- Hf₂NbC₃ in Pnma: r2SCAN Hf 5d orbital occupancy per atom 2.8, Nb 4d orbital occupancy per atom 3.8, C 2p orbital occupancy per atom 3.3, occupied C 2p band centre relative to EF -3.67 eV
- PdAu₂Bi in Pmmn: r2SCAN Bi 6p orbital occupancy per atom 3.1, occupied Bi 6p band centre relative to EF -3.53 eV
- Sc5Bi2As2 in Cmce: r2SCAN Sc 3d orbital occupancy per atom 1.9, occupied Sc 3d band centre relative to EF -2.23 eV, Bi 6s orbital occupancy per atom 1.7, occupied Bi 6s band centre relative to EF -11.39 eV, Bi 6p orbital occupancy per atom 4.0, occupied Bi 6p band centre relative to EF -2.89 eV
- Ca₂ScTcO₆ in P2₁/c: r2SCAN Sc 3d orbital occupancy per atom 1.3, occupied Sc 3d band centre relative to EF -4.15 eV, Tc 4d orbital occupancy per atom 4.5, occupied Tc 4d band centre relative to EF -4.60 eV, O 2p orbital occupancy per atom 5.1, occupied O 2p band centre relative to EF -3.67 eV
- LaPtCu in P-6m2: r2SCAN Cu 3d orbital occupancy per atom 9.7, occupied Cu 3d band centre relative to EF -3.00 eV
- Au₆ZnIn in Fmmm: r2SCAN Au 5d orbital occupancy per atom 9.7, occupied Au 5d band centre relative to EF -4.63 eV, Zn 3d orbital occupancy per atom 10, occupied Zn 3d band centre relative to EF -7.78 eV, In 5s orbital occupancy per atom 1.3, occupied In 5s band centre relative to EF -6.44 eV
- Na₃LiZr₂O₆ in C2/m: r2SCAN Zr 4d orbital occupancy per atom 1.8, centroid of the occupied Zr 4d PDOS (E_VBM = 0) -2.40 eV, O 2p orbital occupancy per atom 5.1, centroid of the occupied O 2p PDOS (E_VBM = 0) -1.36 eV
- Hf2V3Cr in R-3m: r2SCAN Hf 5d orbital occupancy per atom 3.1, occupied Hf 5d band centre relative to EF -1.36 eV, V 3d orbital occupancy per atom 3.9, occupied V 3d band centre relative to EF -1.27 eV, Cr 3d orbital occupancy per atom 5.1, occupied Cr 3d band centre relative to EF -1.55 eV
- PtZn₂ in Cmcm: r2SCAN Pt 5d orbital occupancy per atom 9.4, occupied Pt 5d band centre relative to EF -3.55 eV, Zn 3d orbital occupancy per atom 10, occupied Zn 3d band centre relative to EF -7.65 eV
- Sc₅BS₄ in I4/m: r2SCAN Sc 3d orbital occupancy per atom 1.9, occupied Sc 3d band centre relative to EF -3.40 eV, B 2p orbital occupancy per atom 2.8, occupied B 2p band centre relative to EF -1.64 eV, S 3p orbital occupancy per atom 4.8, occupied S 3p band centre relative to EF -5.26 eV
- Sc₂CoAu in P4/mmm: r2SCAN Sc 3d orbital occupancy per atom 1.9, occupied Sc 3d band centre relative to EF -1.96 eV, Co 3d orbital occupancy per atom 7.8, occupied Co 3d band centre relative to EF -2.02 eV, Au 5d orbital occupancy per atom 9.6, occupied Au 5d band centre relative to EF -5.24 eV
- Mg2Ni3Cu in R-3m: r2SCAN Ni 3d orbital occupancy per atom 9.0, occupied Ni 3d band centre relative to EF -1.70 eV, Cu 3d orbital occupancy per atom 9.8, occupied Cu 3d band centre relative to EF -3.34 eV
- C₁₇H₁₃NO₅ in P1̄: r²SCAN+rVV10 C 2p orbital occupancy per atom 2.6, centroid of the occupied C 2p PDOS (E_VBM = 0) -5.41 eV, H 1s orbital occupancy per atom 0.6, centroid of the occupied H 1s PDOS (E_VBM = 0) -6.04 eV, O 2p orbital occupancy per atom 4.4, centroid of the occupied O 2p PDOS (E_VBM = 0) -4.92 eV
- CaSc3In4 in R-3m: r2SCAN Sc 3d orbital occupancy per atom 1.9, occupied Sc 3d band centre relative to EF -1.66 eV, In 5s orbital occupancy per atom 1.3, occupied In 5s band centre relative to EF -5.93 eV, In 5p orbital occupancy per atom 2.5, occupied In 5p band centre relative to EF -2.48 eV
- Sr₂CmO₄ in Pbam: r2SCAN Cm 6d orbital occupancy per atom 1.4, occupied Cm 6d band center relative to the VBM -3.04 eV, Cm 5f orbital occupancy per atom 6.9, occupied Cm 5f band center relative to the VBM -1.78 eV, O 2p orbital occupancy per atom 5.0, centroid of the occupied O 2p PDOS (E_VBM = 0) -2.45 eV
- Tl₂PbCeSe₄ in P2/m: r²SCAN+rVV10 Tl 6s orbital occupancy per atom 1.9, centroid of the occupied Tl 6s PDOS (E_VBM = 0) -4.69 eV, Tl 6p orbital occupancy per atom 1.0, Pb 6s orbital occupancy per atom 1.9, centroid of the occupied Pb 6s PDOS (E_VBM = 0) -7.12 eV, Pb 6p orbital occupancy per atom 1.6
- Ta3Fe7NiPt in P3m1: r2SCAN Pt 5d orbital occupancy per atom 8.9, occupied Pt 5d band centre relative to EF -4.02 eV
- NiP₂S₆ in C2: r²SCAN+rVV10 Ni 3d orbital occupancy per atom 8.5, centroid of the occupied Ni 3d PDOS (E_VBM = 0) -2.73 eV, P 3p orbital occupancy per atom 3.0, S 3p orbital occupancy per atom 4.4, centroid of the occupied S 3p PDOS (E_VBM = 0) -2.84 eV
- body-centered cubic arsenic: r2SCAN As 4s orbital occupancy per atom 1.9, occupied As 4s band centre relative to EF -10.50 eV, As 4p orbital occupancy per atom 3.1, occupied As 4p band centre relative to EF -3.69 eV
- Mg2PtGe in P63/mmc: r2SCAN Pt 5d orbital occupancy per atom 9.2, occupied Pt 5d band centre relative to EF -4.53 eV, Ge 4s orbital occupancy per atom 1.6, occupied Ge 4s band centre relative to EF -9.54 eV, Ge 4p orbital occupancy per atom 3.6, occupied Ge 4p band centre relative to EF -4.04 eV
- BaPd2Ge3 in Cmcm: r2SCAN Ba 5p orbital occupancy per atom 6.0, occupied Ba 5p band centre relative to EF -13.28 eV, Pd 4d orbital occupancy per atom 9.3, occupied Pd 4d band centre relative to EF -3.32 eV, Ge 4s orbital occupancy per atom 1.5, occupied Ge 4s band centre relative to EF -8.37 eV
- Ca2RhH5 in I4mm: r2SCAN Rh 4d orbital occupancy per atom 8.6, centroid of the occupied Rh 4d PDOS (E_VBM = 0) -2.97 eV, H 1s orbital occupancy per atom 1.4, centroid of the occupied H 1s PDOS (E_VBM = 0) -4.63 eV
- C₁₂H₁₂N₂O₇ in P2₁2₁2: r²SCAN+rVV10 N 2p orbital occupancy per atom 3.6, centroid of the occupied N 2p PDOS (E_VBM = 0) -6.73 eV
- Pt₃Ga₂As in Cmcm: r2SCAN As 4s orbital occupancy per atom 1.7, occupied As 4s band centre relative to EF -11.77 eV, As 4p orbital occupancy per atom 3.4, occupied As 4p band centre relative to EF -4.65 eV